Simulation summary

Compound; Symmetry; System; Method; Remark; Result
monoclinic Cr₃N₂; C2/m; carbon on the nitrogen site (site 2 of 3), 1 out of 18; DFT (r2SCAN); -; electronic density of states near the Fermi level (within about 0.4 eV) 0.776 states/eV per atom
orthorhombic NbPt₂(110) surface; Immm; slab thickness = 11.4 Å; hybrid DFT (HSE06); -; calculated bandgap 0.00 eV
tetragonal GaNbZn₂; P4/mmm; -; MS0; -; electronic density of states near the Fermi level (within about 0.4 eV) 0.215 states/eV per atom
monoclinic BaS₄Ti(110) surface; C2/c; slab thickness = 12.7 Å; DFT (PBEsol); -; ionization energy 4.82 eV
tetragonal Al₂Hf₃(100) surface; P4₂/mnm; slab thickness = 15.0 Å; HISS; -; electronic density of states near the Fermi level (within about 0.2 eV) 0.691 states/eV per atom
tetragonal AlCo₂Nb; I4̄m2; -; DFT (PBEsol); -; "electronic density of states near the Fermi level (within about 0.4 eV) 0.770 states/eV per atom; energy of mixing ΔE_mix (reference states: NbAl₃ and NbCo₃, both in space group I4/mmm) -16.42 meV atom⁻¹"
cubic AlCoIrMg(110) surface; F4̄3m; slab thickness = 16.8 Å; PBEsol+DMFT; -; "largest local d moment surviving at long times in the paramagnet 1.040 Bohr magnetons; max. instantaneous d moment 1.540 Bohr magnetons; ratio of the quasiparticle effective mass to the band mass 2.524"
MnAu5In; P4/mmm; neutral In vacancy, 28-atom cell; DFT (r2SCAN); -; "electronic density of states near the Fermi level (within about 0.4 eV) 0.365 states/eV per atom; total spin moment per cell 18.73 Bohr magnetons; highest spin magnetic moment among all atomic sites 4.480 Bohr magnetons"
tetragonal In₅Rh₂Zn; P4₂/m; neutral indium on the zinc site, 32-site supercell, all Δμ = 0 relative to the elemental phases; BEEF-vdW; doubtful: it includes the strain energy of another functional's geometry; ΔEf 0.36 eV
NiPdAl2; P21; -; hybrid DFT (HSE06); -; electronic density of states near the Fermi level (within about 0.4 eV) 0.242 states/eV per atom
La5Ag2Zn; I4/mcm; -; DFT (r2SCAN); -; "a 8.652 angstrom; unit-cell edge length c 12.48 angstrom"
SnPtO4; C2/m; sheet, 3 layers; OFR2; -; ionization energy 7.15 eV
tetragonal AlBN₂; P4̄m2; neutral aluminum vacancy, 32-site supercell, all Δμ = 0 relative to the elemental phases; WC; doubtful: it includes the strain energy of another functional's geometry; ΔEf 7.40 eV
tetragonal MnRuSe₂; P4̄m2; sheet, 1 monolayer; rVV10; -; "avg. NN distance rNN 2.468 angstrom; out-of-plane distance between the outermost atoms 3.138 angstrom; a 3.810 angstrom"
Mg2Pt9Ag; P4/mmm; Li substituting for Mg, 1 in 4; hybrid DFT (HSE06); -; electronic density of states near the Fermi level (within about 0.4 eV) 0.597 states/eV per atom
AuSn4Sb3; Pmn21; -; hybrid DFT (HSE06); -; electronic density of states near the Fermi level (within about 0.4 eV) 0.090 states/eV per atom
hexagonal Cr₃Mo₄; P6/mmm; neutral molybdenum vacancy (14-fold site), Cr-rich environment, 28 atoms per supercell; TM; doubtful: it includes the strain energy of another functional's geometry; ΔEf 3.13 eV
rhombohedral GaLa₂Te(112̄0) surface; R3̄m; slab thickness = 6.5 Å; DFT (PBEsol); -; electronic density of states near the Fermi level (within about 0.2 eV) 0.843 states/eV per atom
Rh2Sb; Pnma; neutral Sb vacancy, 24-atom cell, Rh-rich; DFT (PBEsol); -; ΔEf 2.43 eV
CuAl7; Fm-3m; neutral Cu-on-Al antisite (next to 10 Al and 2 Cu), 64-atom cell, Al-rich; optB86b-vdW; doubtful: it includes the strain energy of another functional's geometry; ΔEf -0.05 eV
orthorhombic NaCuF₃ (sodium trifluorocuprate); Pnma; -; DFT (PBEsol); doubtful: it relaxed to a cell whose proportions differ from the given one's by over 8%; V/N 11.5 Å^3/atom
monoclinic HfO₅SeZr; Pm; -; PBE0; -; calculated bandgap 2.59 eV
tetragonal F₆MoSr(110) surface; I4/m; slab thickness = 8.7 Å; DFT (r2SCAN); doubtful: it includes the strain energy of another functional's geometry; E_surf 0.18 J/m²
monoclinic Cd₄SeTe₃; Cm; -; hybrid DFT (HSE06); -; V/N 33.7 Å^3/atom
trigonal AlGeP(112̄0) surface; P3m1; slab thickness = 5.9 Å; TM; -; E_vac − EF 5.05 eV
cubic Al₂NY₆; Fm3̄m; -; PET-MAD-S 1.6 (machine-learned potential); -; "Hill shear modulus 39.68 GPa; VRH Young's modulus 99.23 GPa; C11 103.7 GPa; C12 47.55 GPa; C44 50.00 GPa; Poisson's ratio νH in the Hill approximation 0.251"
tetragonal Ag₅Ga₃Sr₂; P4̄m2; neutral gallium on the silver site (site 2 of 4), calculated in a cell of 30 atoms; r²SCAN+D4; -; electronic density of states near the Fermi level (within about 0.4 eV) 0.371 states/eV per atom
cubic CoGeNiZn; F4̄3m; -; DFT (r2SCAN); -; "electronic density of states near the Fermi level (within about 0.4 eV) 0.304 states/eV per atom; spin polarization near the Fermi level 6.73 %; highest spin magnetic moment among all atomic sites 1.259 Bohr magnetons"
cubic Au₂InTh(110) surface; Fm3̄m; slab thickness = 7.5 Å; hybrid DFT (HSE06); doubtful; electronic density of states near the Fermi level (within about 0.2 eV) 0.515 states/eV per atom
tetragonal Ba₂Cu₄Sb₃Sn; P4̄m2; neutral antimony vacancy (5-fold site), 30-site supercell, all Δμ = 0 relative to the elemental phases; DFT (r2SCAN); -; ΔEf 2.86 eV
orthorhombic Ag₂Cl₃Rb; Immm; -; DFT (LDA); -; hole effective mass (harmonic mean over directions) 1.041 mₑ
PtPd3Au2; P4/mmm; neutral Pd-on-Au antisite, 24-atom cell; r²SCAN+SOC; -; electronic density of states near the Fermi level (within about 0.4 eV) 1.075 states/eV per atom